Simulation summary

- 2H-AlN, point defect Re_Al, charge +2, spin 1, about C3v symmetry, nucleus: N with 1 Re at 1.91 Å and 3 Al at 1.95 to 1.97 Å, 1.91 Å from the atom with the most spin, mean of 3 alike: r2SCAN on HSE06 geometries (remark: in a test radical the isotropic part was over 25% off the all-electron value) ¹⁴N isotropic hyperfine coupling constant 1.43 MHz, nitrogen-14 anisotropic hyperfine parameter (A∥ − a)/2 1.75 MHz
- wurtzite GaN (space group P63mc), Li on Ga's site next to Mg on Ga's site, charge -1, spin 1, about Cs symmetry, nucleus: N with 3 Ga at 1.96 Å and 1 Li at 2.27 Å, 3.55 Å from the atom with the most spin: hybrid DFT (HSE06) ¹⁴N isotropic hyperfine coupling constant 13.2 MHz, nitrogen-14 anisotropic hyperfine parameter (A∥ − a)/2 17.9 MHz, ¹⁴N nuclear quadrupole coupling constant 4.37 MHz, asymmetry of the EFG tensor 0.04, ∫(ρ↑ − ρ↓) dV over the atom's Voronoi cell 0.772 electrons, s-projected spin magnetization within the atom's PAW sphere 0.019 electrons
- cubic BN, point defect Fe_B, charge -1, spin 2, about D2d symmetry, nucleus: N with 3 B at 1.50 to 1.51 Å and 1 Fe at 1.84 Å, 1.84 Å from the atom with the most spin, mean of 4 alike: DD-PBE0 on HSE06 geometries ¹⁴N isotropic hyperfine coupling constant 0.33 MHz, nitrogen-14 anisotropic hyperfine parameter (A∥ − a)/2 1.11 MHz, ¹⁴N nuclear quadrupole coupling constant -2.45 MHz, ∫(ρ↑ − ρ↓) dV over the atom's Voronoi cell 0.086 electrons
- beta-Si3N4, Hf_Si–C_Si, charge +1, spin 1/2, about C1 symmetry, nucleus: N with 3 Si at 1.74 to 1.75 Å, 2.89 Å from the atom with the most spin: DD-PBE0 on HSE06 geometries ¹⁴N isotropic hyperfine coupling constant 4.23 MHz, nitrogen-14 anisotropic hyperfine parameter (A∥ − a)/2 2.73 MHz, ¹⁴N nuclear quadrupole coupling constant -1.96 MHz, ∫(ρ↑ − ρ↓) dV over the atom's Voronoi cell 0.046 electrons